Relaxed structures from a DFT study of interstitial H at the As core of the 30° Shockley partial in AlAs (F-43m)

They can include metastable forms and reference structures, such as a clean host or a free molecule. Learned potentials proposed many of the starting structures, and made any amorphous part.

The defect in the dipole's cell (Al288As288H, charge +3), relaxed in r2SCAN:
577
Lattice="21.4726 -19.6914 0.9582 20.3661 19.6914 -0.876 0 0 16.0645" pbc="T T T"
As 12.512 9.418 -0.374
Al 14.854 10.229 -0.255
Al 28.768 10.233 -0.311
As 17.22 6.143 -0.201
As 24.186 6.135 -0.167
Al 19.547 6.956 -0.168
Al 26.492 6.957 -0.226
As 19.514 9.412 -0.188
As 26.464 9.408 -0.232
Al 21.835 10.226 -0.182
As 14.875 12.694 -0.236
As 21.834 12.684 -0.152
Al 17.212 13.506 -0.161
Al 24.148 13.499 -0.181
As 21.948 2.856 -0.08
Al 17.304 3.69 -0.132
Al 24.252 3.681 -0.107
As 17.272 15.969 -0.078
As 24.169 15.959 -0.109
Al 19.609 16.803 -0.053
Al 22.08 0.402 0.05
As 13.003 -0.471 0.13
As 19.772 -0.416 0.062
Al 15.253 0.404 0.054
As 17.597 -3.69 0.208
Al 19.908 -2.871 0.176
Al 26.914 -2.871 0.238
Al 13.021 -2.943 0.282
As 29.338 -6.953 0.387
As 31.688 -3.612 0.376
Al 10.744 -6.313 0.464
Al 31.667 -6.107 0.478
As 10.778 -3.899 0.471
As 8.402 -7.017 0.592
Al 6.101 -2.905 0.705
H 10.984 2.871 0.653
Al 34.051 -2.901 0.777
As 6.152 -0.425 0.843
Al 3.907 0.441 0.946
As 34.325 -0.431 1.099
As 41.27 -0.423 1.055
Al 38.977 0.419 1.112
As 4.224 2.887 1.195
Al 6.566 3.709 1.276
Al 34.607 3.785 1.429
As 6.632 6.159 1.363
Al 32.258 0.669 1.521
As 34.594 6.218 1.493
As 32.281 3.044 1.642
Al 8.963 6.944 1.568
Al 11.345 10.254 1.615
As 13.715 6.148 1.713
Al 29.952 7.007 1.664
As 29.942 9.449 1.681
As 9.597 -0.616 1.761
Al 13.928 3.71 1.833
Al 27.696 3.707 1.828
As 20.708 6.135 1.849
As 27.659 6.157 1.78
Al 16.055 6.966 1.794
Al 23.023 6.953 1.838
As 16.025 9.422 1.766
As 22.991 9.408 1.823
Al 18.356 10.231 1.819
Al 25.304 10.221 1.783
As 18.366 12.691 1.848
As 25.298 12.676 1.811
As 18.464 2.861 1.903
As 25.414 2.86 1.909
Al 20.781 3.681 1.914
Al 20.691 13.508 1.866
As 20.74 15.969 1.946
Al 23.06 16.801 1.927
Al 25.573 0.409 2.037
As 11.67 2.7 2.038
As 16.317 -0.422 2.115
As 23.273 -0.421 2.062
As 30.196 -0.409 2.053
Al 11.843 0.237 2.137
Al 18.621 0.408 2.068
As 18.763 -16.813 2.19
Al 21.081 -15.98 2.156
As 21.143 -13.522 2.238
Al 23.464 -12.7 2.248
As 21.087 -3.689 2.19
Al 16.445 -2.881 2.219
Al 23.402 -2.875 2.196
Al 16.544 -12.676 2.293
As 16.536 -10.228 2.326
As 23.491 -10.241 2.28
Al 18.851 -9.415 2.282
Al 25.815 -9.425 2.325
As 18.827 -6.96 2.27
As 25.816 -6.962 2.301
Al 21.143 -6.146 2.254
As 14.145 -3.713 2.314
As 28.117 -3.679 2.286
Al 30.451 -2.874 2.338
Al 14.185 -6.173 2.35
Al 28.144 -6.149 2.373
Al 9.563 -3.027 2.399
As 30.49 -10.276 2.469
Al 11.895 -9.45 2.46
As 11.882 -7.004 2.495
As 32.836 -6.956 2.519
Al 7.239 -6.21 2.61
Al 35.181 -6.173 2.72
As 7.253 -3.757 2.664
Al 7.495 0.405 2.738
As 35.229 -3.7 2.799
Al 37.588 -2.893 2.891
As 2.84 -0.424 2.963
Al 0.549 0.42 3.018
As 37.765 -0.426 3.089
Al 35.501 0.467 3.145
As 7.809 2.823 3.245
As 35.675 2.907 3.425
Al 33.442 7 3.529
As 10.179 6.086 3.586
As 12.513 9.413 3.644
Al 10.13 3.619 3.707
Al 31.086 3.796 3.676
As 31.119 6.224 3.662
Al 12.518 6.94 3.705
Al 28.776 10.246 3.699
As 17.218 6.136 3.818
As 24.188 6.139 3.846
Al 26.492 6.968 3.791
As 19.517 9.412 3.829
As 26.469 9.42 3.782
Al 14.85 10.233 3.763
Al 21.839 10.228 3.835
As 14.867 12.701 3.782
Al 24.164 13.508 3.835
As 15 2.847 3.89
As 21.949 2.858 3.933
As 28.843 2.893 3.85
Al 17.323 3.681 3.912
Al 24.249 3.686 3.908
Al 19.545 6.954 3.851
As 21.847 12.689 3.863
Al 17.204 13.507 3.855
As 17.255 15.971 3.939
As 24.217 15.973 3.905
Al 28.996 0.458 4.033
Al 19.59 16.801 3.962
As 19.803 -0.421 4.069
As 26.728 -0.424 4.077
Al 15.12 0.391 4.103
Al 22.099 0.405 4.052
As 22.219 -16.811 4.158
Al 17.633 -15.971 4.213
Al 24.546 -15.979 4.172
As 17.613 -3.699 4.222
As 24.584 -3.692 4.225
Al 19.919 -2.876 4.189
As 17.672 -13.515 4.291
As 24.618 -13.522 4.259
Al 19.991 -12.695 4.254
Al 26.945 -12.703 4.331
As 20.003 -10.237 4.287
As 26.988 -10.241 4.345
Al 15.378 -9.429 4.347
Al 22.323 -9.421 4.285
As 15.356 -6.978 4.343
As 22.309 -6.962 4.27
Al 17.665 -6.155 4.281
Al 24.632 -6.153 4.296
Al 12.976 -2.934 4.331
Al 26.905 -2.88 4.265
As 12.797 -0.485 4.266
As 13.069 -10.255 4.436
As 29.336 -6.956 4.407
As 31.687 -3.623 4.414
Al 29.321 -9.432 4.456
Al 10.689 -6.155 4.488
Al 31.667 -6.12 4.502
As 10.648 -3.664 4.503
As 8.394 -6.995 4.606
Al 6.173 -2.905 4.718
Al 34.048 -2.893 4.807
As 6.433 -0.436 4.813
Al 4.09 0.411 4.933
As 34.298 -0.418 5.126
As 41.195 -0.424 5.069
Al 38.905 0.422 5.131
As 4.263 2.869 5.2
Al 6.604 3.681 5.263
As 6.658 6.143 5.369
Al 34.596 3.782 5.474
As 34.589 6.216 5.527
Al 8.995 6.941 5.565
Al 11.346 10.257 5.63
Al 32.245 0.67 5.672
As 11.41 2.781 5.732
As 32.268 3.048 5.68
As 13.699 6.122 5.735
Al 29.944 7.014 5.685
As 29.938 9.453 5.689
Al 13.756 3.661 5.837
As 27.652 6.161 5.795
Al 16.038 6.948 5.811
As 16.02 9.409 5.779
As 22.992 9.405 5.84
Al 18.351 10.226 5.833
Al 25.304 10.217 5.802
As 25.293 12.669 5.832
As 18.486 2.858 5.932
As 25.4 2.86 5.925
Al 20.796 3.681 5.938
Al 27.679 3.713 5.862
As 20.712 6.135 5.865
Al 23.025 6.951 5.856
As 18.365 12.687 5.858
Al 20.69 13.507 5.876
As 20.743 15.969 5.949
Al 23.063 16.806 5.925
As 16.347 -0.43 6.081
As 23.24 -0.425 6.08
As 30.169 -0.42 6.078
Al 18.642 0.405 6.058
Al 25.53 0.408 6.059
As 18.744 -16.813 6.21
Al 21.067 -15.98 6.173
As 21.08 -3.693 6.212
Al 16.451 -2.887 6.223
Al 23.393 -2.879 6.215
As 21.135 -13.522 6.254
Al 16.539 -12.678 6.317
Al 23.456 -12.696 6.265
As 23.487 -10.238 6.295
Al 18.847 -9.417 6.302
Al 25.813 -9.426 6.344
As 18.822 -6.962 6.293
As 25.812 -6.964 6.319
Al 21.138 -6.149 6.273
As 14.158 -3.737 6.311
As 28.108 -3.684 6.309
Al 11.657 0.374 6.305
As 16.532 -10.229 6.351
Al 11.894 -9.456 6.444
As 11.884 -7.012 6.442
Al 14.192 -6.189 6.359
Al 28.14 -6.153 6.394
Al 30.441 -2.881 6.375
As 30.494 -10.277 6.483
As 32.836 -6.955 6.54
Al 7.235 -6.222 6.638
Al 9.538 -3.021 6.635
Al 35.176 -6.159 6.742
As 7.232 -3.775 6.717
As 35.217 -3.684 6.832
Al 37.577 -2.887 6.912
As 2.858 -0.416 6.902
Al 0.56 0.421 6.978
Al 7.368 0.437 6.952
As 37.729 -0.421 7.122
Al 35.445 0.452 7.242
As 9.537 -0.613 7.262
As 7.78 2.859 7.286
As 35.66 2.898 7.461
Al 10.16 3.612 7.646
As 10.172 6.088 7.604
Al 33.427 7.02 7.558
Al 31.078 3.807 7.722
As 31.106 6.238 7.677
Al 12.507 6.944 7.714
As 12.513 9.417 7.659
Al 28.769 10.232 7.716
As 17.22 6.142 7.832
Al 26.491 6.957 7.817
As 19.514 9.41 7.844
As 26.464 9.408 7.801
Al 14.85 10.231 7.774
As 14.874 12.698 7.79
As 14.976 2.855 7.864
As 28.834 2.891 7.861
Al 17.297 3.689 7.91
Al 24.253 3.68 7.939
As 24.186 6.133 7.866
Al 19.545 6.954 7.866
Al 21.835 10.224 7.851
As 21.834 12.682 7.879
Al 17.21 13.509 7.867
Al 24.147 13.497 7.85
As 17.27 15.971 7.945
As 24.168 15.956 7.921
Al 28.948 0.449 8.04
As 21.951 2.854 7.96
Al 19.606 16.804 7.972
As 19.773 -0.419 8.098
As 26.685 -0.424 8.075
Al 15.248 0.412 8.089
Al 22.079 0.4 8.081
As 22.224 -16.813 8.161
Al 17.613 -15.977 8.236
Al 24.554 -15.983 8.168
As 17.598 -3.692 8.245
As 24.576 -3.696 8.24
Al 19.908 -2.874 8.21
As 13.002 -0.467 8.181
As 17.668 -13.521 8.31
As 24.623 -13.525 8.263
Al 19.985 -12.698 8.272
Al 26.956 -12.717 8.331
As 20.002 -10.242 8.304
Al 22.32 -9.424 8.302
As 22.307 -6.967 8.286
Al 17.656 -6.15 8.301
Al 24.627 -6.154 8.312
Al 13.019 -2.934 8.325
Al 26.892 -2.875 8.283
As 26.99 -10.251 8.357
Al 15.368 -9.424 8.37
As 15.344 -6.971 8.37
As 29.335 -6.959 8.423
As 31.69 -3.62 8.436
As 13.049 -10.223 8.456
Al 29.321 -9.435 8.467
Al 10.745 -6.313 8.496
Al 31.664 -6.109 8.519
As 10.78 -3.901 8.505
As 8.403 -7.019 8.62
Al 6.1 -2.906 8.734
Al 34.044 -2.827 8.842
As 6.143 -0.431 8.867
Al 3.904 0.443 8.97
As 41.255 -0.422 9.066
Al 38.956 0.416 9.123
As 34.179 -0.368 9.192
As 4.228 2.886 9.22
Al 6.583 3.69 9.279
As 6.647 6.149 9.394
Al 34.542 3.767 9.501
As 34.586 6.208 9.538
Al 8.989 6.939 9.573
Al 11.343 10.26 9.643
As 11.447 2.812 9.688
As 32.235 3.027 9.678
As 13.708 6.139 9.742
Al 29.945 7.024 9.706
As 29.938 9.462 9.711
As 9.593 -0.619 9.792
Al 13.769 3.682 9.828
As 27.66 6.151 9.817
Al 16.042 6.957 9.823
As 16.022 9.416 9.793
Al 18.352 10.229 9.849
Al 25.305 10.221 9.818
As 25.297 12.675 9.843
As 18.463 2.86 9.94
Al 27.709 3.697 9.897
As 20.709 6.134 9.882
Al 23.024 6.951 9.874
As 22.992 9.406 9.856
As 18.364 12.69 9.876
Al 20.688 13.508 9.895
As 30.075 -0.436 10.014
As 25.418 2.859 9.951
Al 20.78 3.679 9.953
As 20.736 15.969 9.973
Al 23.056 16.8 9.953
As 23.252 -0.425 10.1
Al 11.783 0.395 10.1
Al 18.62 0.409 10.104
Al 25.546 0.406 10.085
As 18.751 -16.818 10.217
Al 21.067 -15.983 10.179
As 21.082 -3.694 10.225
Al 23.394 -2.879 10.232
As 16.315 -0.416 10.151
As 21.138 -13.525 10.267
Al 16.531 -12.683 10.333
Al 23.459 -12.703 10.274
As 23.485 -10.245 10.31
Al 18.847 -9.419 10.316
As 18.825 -6.964 10.305
As 25.805 -6.971 10.332
Al 21.139 -6.15 10.288
As 28.09 -3.695 10.321
Al 16.445 -2.874 10.253
Al 32.204 0.676 10.334
As 16.534 -10.234 10.363
Al 25.809 -9.43 10.352
Al 14.184 -6.167 10.388
Al 28.13 -6.154 10.404
As 14.145 -3.707 10.352
Al 9.562 -3.023 10.429
Al 30.408 -2.848 10.365
As 30.492 -10.277 10.498
Al 11.894 -9.445 10.497
As 11.882 -7 10.529
As 32.839 -6.952 10.553
Al 7.239 -6.213 10.64
Al 35.183 -6.164 10.747
As 7.252 -3.761 10.692
As 35.241 -3.698 10.824
Al 7.49 0.408 10.752
Al 37.596 -2.887 10.92
As 2.832 -0.426 10.983
Al 0.543 0.42 11.033
As 37.809 -0.43 11.111
Al 35.517 0.388 11.186
As 7.802 2.823 11.275
As 35.667 2.862 11.454
Al 10.165 3.599 11.588
As 10.175 6.081 11.614
Al 33.433 7.009 11.566
Al 31.139 3.837 11.722
As 31.106 6.264 11.7
Al 12.509 6.944 11.718
As 12.512 9.416 11.673
Al 28.776 10.25 11.735
As 17.214 6.135 11.846
Al 26.498 6.966 11.828
As 26.47 9.419 11.817
Al 14.85 10.23 11.789
As 14.871 12.695 11.806
As 14.945 2.855 11.877
As 28.893 2.864 11.883
Al 17.282 3.678 11.926
Al 24.256 3.683 11.949
As 24.192 6.138 11.882
Al 19.541 6.952 11.881
As 19.514 9.411 11.86
Al 21.836 10.228 11.866
As 21.843 12.689 11.894
Al 17.206 13.506 11.885
Al 24.161 13.508 11.866
As 24.21 15.973 11.936
As 21.953 2.858 11.97
As 17.261 15.968 11.968
Al 19.594 16.801 11.993
As 19.805 -0.42 12.107
As 26.701 -0.423 12.117
Al 15.093 0.406 12.124
Al 22.101 0.405 12.098
Al 28.995 0.393 12.059
As 22.207 -16.812 12.178
Al 17.605 -15.985 12.242
Al 24.529 -15.977 12.18
Al 19.92 -2.875 12.225
As 12.751 -0.427 12.238
As 17.671 -13.526 12.321
As 24.617 -13.52 12.284
Al 19.986 -12.701 12.284
Al 26.944 -12.697 12.341
As 20.002 -10.242 12.32
Al 22.32 -9.425 12.316
As 22.306 -6.967 12.303
Al 17.667 -6.152 12.314
Al 24.628 -6.155 12.328
As 17.614 -3.696 12.255
As 24.575 -3.698 12.259
Al 12.96 -2.888 12.342
Al 26.892 -2.874 12.297
As 26.988 -10.236 12.372
Al 15.379 -9.425 12.381
As 15.359 -6.974 12.376
As 29.341 -6.942 12.432
As 31.706 -3.593 12.426
As 13.072 -10.246 12.471
Al 29.318 -9.416 12.471
Al 10.689 -6.149 12.52
Al 31.671 -6.088 12.524
As 10.646 -3.657 12.533
As 8.394 -6.99 12.639
Al 6.168 -2.912 12.743
Al 34.086 -2.862 12.834
As 6.419 -0.442 12.826
Al 32.292 0.675 12.933
Al 4.075 0.407 12.957
As 41.223 -0.426 13.1
As 34.432 -0.446 13.229
Al 38.94 0.418 13.151
As 4.222 2.867 13.217
Al 6.542 3.693 13.233
As 6.644 6.152 13.391
Al 34.579 3.775 13.484
As 34.601 6.214 13.55
Al 8.971 6.981 13.55
As 11.407 2.771 13.693
As 32.295 3.004 13.694
Al 29.946 7.025 13.72
As 29.938 9.464 13.731
Al 11.347 10.265 13.654
Al 13.756 3.676 13.848
As 13.701 6.129 13.752
As 27.66 6.151 13.828
Al 16.043 6.951 13.839
As 16.019 9.411 13.81
Al 25.303 10.218 13.833
As 18.47 2.86 13.946
Al 27.713 3.696 13.868
As 20.71 6.135 13.896
Al 23.025 6.951 13.887
As 22.991 9.406 13.871
Al 18.351 10.226 13.864
As 18.365 12.688 13.892
As 25.292 12.672 13.864
Al 20.69 13.508 13.909
As 25.42 2.86 13.962
Al 20.785 3.681 13.963
As 20.742 15.97 13.984
Al 23.062 16.806 13.96
As 16.334 -0.424 14.1
As 23.255 -0.422 14.128
As 30.308 -0.358 14.063
Al 18.632 0.408 14.087
Al 25.551 0.407 14.106
As 18.75 -16.814 14.231
Al 21.068 -15.979 14.2
As 21.083 -3.691 14.247
Al 23.397 -2.877 14.249
As 21.138 -13.522 14.284
Al 16.543 -12.676 14.344
Al 23.457 -12.694 14.292
As 23.49 -10.236 14.327
Al 18.851 -9.415 14.334
As 18.826 -6.96 14.325
As 25.819 -6.958 14.349
Al 21.142 -6.147 14.306
As 14.148 -3.719 14.321
As 28.125 -3.67 14.328
Al 16.446 -2.881 14.25
Al 11.644 0.363 14.316
As 16.538 -10.227 14.382
Al 25.815 -9.42 14.371
Al 14.189 -6.176 14.383
Al 28.147 -6.138 14.417
Al 30.448 -2.805 14.36
As 30.488 -10.249 14.504
Al 11.894 -9.449 14.476
As 11.884 -7.005 14.474
As 32.838 -6.948 14.564
Al 7.234 -6.221 14.672
As 7.229 -3.771 14.749
Al 9.535 -3.023 14.664
Al 35.185 -6.176 14.769
As 35.242 -3.712 14.849
Al 37.595 -2.89 14.945
As 2.863 -0.416 14.942
Al 0.564 0.421 15.019
Al 7.355 0.403 14.961
As 37.819 -0.432 15.166
Al 35.557 0.45 15.208
Al 9.897 3.801 15.24
As 9.537 -0.61 15.296
As 7.66 2.853 15.287
As 35.69 2.897 15.466
As 10.156 6.169 15.624
Al 33.435 7.024 15.569
Al 31.117 3.794 15.68
As 31.121 6.228 15.706
Al 12.536 6.948 15.733
As 14.978 2.85 15.876
As 28.868 2.894 15.892
Al 29.049 0.451 16.01
As 26.765 -0.416 16.117
As 22.221 -16.811 16.195
Al 24.548 -15.98 16.203
Al 17.634 -15.973 16.261
As 17.68 -13.517 16.338
As 24.62 -13.522 16.295
Al 19.994 -12.694 16.303
As 20.009 -10.237 16.336
Al 22.327 -9.419 16.334
As 22.316 -6.961 16.319
Al 17.657 -6.148 16.33
Al 24.637 -6.148 16.343
As 24.593 -3.688 16.273
Al 26.947 -12.709 16.356
As 26.989 -10.245 16.389
Al 15.371 -9.419 16.396
As 15.344 -6.965 16.394
As 13.053 -10.221 16.485
Al 29.319 -9.429 16.5
